| formula | system | theory | remark | -1/-2 CTL relative to the Si0.75Ge0.25 VBM [eV] |
|---|---|---|---|---|
| V_Si near the fully strained Si0.75Ge0.25/Si(001) heterointerface | at a depth of 3.4 Å in the Si from interface 1 | HSE06 | one site in one model; this method missed its lab check | 0.61 |
| V_Si near the interface of SiO2 on strain-relaxed Si0.75Ge0.25(001) | distance into Si0.75Ge0.25 from interface 1: 3.8 Å, first coordination shell of 1 Ge and 3 Si | HISS | one site in one model; one charge is only metastable; includes a wider rearrangement of the stack; the carrier is trapped on other atoms nearby; its rebonding leaves an atom further out short of a bond; the defect moves or rebonds away from this site; not converged with the cell's size; the same calculation in HSE06 missed its lab check | 1.35 |